Simulation summary

We ran r2SCAN on orthorhombic BaInO (Pbcm) and found that its net magnetization is 0.00 μB/atom.

When monoclinic NaCaSnCl3F2 (Cm) is calculated with r2SCAN, the net magnetization is 0.00 μB/atom.

When monoclinic HgGeSe (P21/m) is calculated with r2SCAN+rVV10, the net magnetization is 0.00 μB/atom.

When orthorhombic LiTiO2 (Pmmn) is calculated with r2SCAN, the net magnetization is 0.00 μB/atom.

We ran r2SCAN on orthorhombic MoCoB (Pnma) and found that its net magnetization is 0.00 μB/atom.

We ran r2SCAN on tetragonal ordered Li3Sn0.5Ge0.5 (P4/mmm) and found that its net magnetization is 0.00 μB/atom.

When Gd2Po2O7 (Fd-3m) is calculated with r2SCAN (remark: the magnetic order is undecided), the net magnetization is 0.00 μB/atom.

When ZrTi2GeN (Cmcm) is calculated with PBEsol, the net magnetization is 0.00 μB/atom.

When cubic SrCu3Ge4O12 (Im-3) is calculated with r2SCAN+U, the net magnetization is 0.15 μB/atom.

When Y11AlF36 (P1) is calculated with r2SCAN, the net magnetization is 0.00 μB/atom.

When orthorhombic Co2InP (Pmmn) is calculated with PBEsol, the net magnetization is 0.00 μB/atom.

When tetragonal LiIn3As2Se2 (P-4m2) is calculated with r2SCAN+rVV10, the net magnetization is 0.00 μB/atom.

We ran r2SCAN on monoclinic ordered Ga0.25Al0.75N (Pm) and found that its net magnetization is 0.00 μB/atom.

When rhombohedral MgNi3O7 (R-3c) is calculated with r2SCAN, the net magnetization is 0.00 μB/atom.

We ran r2SCAN on monoclinic BaLa4O6 (C2/m) and found that its net magnetization is 0.00 μB/atom.

We ran r2SCAN+rVV10 on Ta2OsIrSnSb (R3m) and found that its net magnetization is 0.00 μB/atom.

We ran r2SCAN on monoclinic AgBi3O6 (P21/c) and found that its net magnetization is 0.00 μB/atom.

We ran r2SCAN on AcNb2O6 (P4/mmm) (remark: the magnetic order is undecided) and found that its net magnetization is 0.05 μB/atom.

We ran r2SCAN on cubic CaPtSi (P213) and found that its net magnetization is 0.00 μB/atom.

We ran r2SCAN on tetragonal MgRu2Ir3 (P4mm) and found that its net magnetization is 0.00 μB/atom.

When orthorhombic Sr2AuSi3 (Pmma) is calculated with r2SCAN, the net magnetization is 0.00 μB/atom.

When tetragonal Ta13Nb2 (P42/mnm) is calculated with r2SCAN, the net magnetization is 0.00 μB/atom.

When monoclinic Cs3SnPTe2 (P21/c) is calculated with r2SCAN+rVV10, the net magnetization is 0.00 μB/atom.

We ran r2SCAN on orthorhombic Ni2RhIr2 (Cmcm) (remark: the magnetic order is undecided) and found that its net magnetization is 0.49 μB/atom.